Calculated properties

HISS predicts that C$_{26}$H$_{17}$F$_2$NO$_4$ (P$\bar{1}$) (P = 2 GPa) has a calculated smallest direct gap of 3.925 eV. DSH predicts that HfH$_2$S$_2$ (C2/m) has a calculated smallest direct gap of 3.449 eV. HSE06 predicts that CaAg$_2$Cl$_4$ (C2/m) has a calculated smallest direct gap of 3.803 eV. HSE06 gives In$_2$AgF$_7$ (R$\bar{3}$m) (uniaxially strained by -0.75% along [0001]) a calculated smallest direct gap of 2.820 eV, a strain energy of 0.369 meV atom⁻¹ and a uniaxial stress (tension positive) of -0.836 GPa. r²SCAN gives Al$_3$In$_2$As$_4$Sb (Imm2) (at the lattice parameters of Ga$_2$Al$_3$As$_4$Sb) a calculated smallest direct gap of 1.194 eV. HSE06 gives AuIrS$_4$ (P2/m) (under biaxial strain of +2.25% in the (001) plane) a calculated smallest direct gap of 1.674 eV, a hole effective mass m$_h$* harmonically averaged over directions of 0.759 mₑ, a strain energy of 12.15 meV atom⁻¹ and an avg. in-plane stress (+ = tension) of 4.422 GPa. HSE06+D3(BJ) gives C4H10F4GeS2 (P21/c) a calculated smallest direct gap of 6.007 eV. r²SCAN gives Zn$_5$CdSe$_4$Te$_2$ (P31m) (under biaxial strain of -1.6% in the (0001) plane) a calculated smallest direct gap of 1.453 eV.